DFT results

BaAgInGe2(001) surface (I-4m2), terminated by a half-occupied layer of Ba, with Ge beneath | DFT (r2SCAN) | surface formation energy 0.7 J/m^2
CdZnSe2 (I-42d), (101) surface, ending in half a plane of Se over Zn | r²SCAN+rVV10 | surface formation energy 0.8 J/m^2